Compound; System; Functional; Largest lasting moment of a d shell in the paramagnet [μB]; Largest instantaneous moment of a d shell [μB]
L21 MnFe₂Si; (110)-plane biaxial strain: +1.6%; PBEsol+DMFT; 2.700; 3.040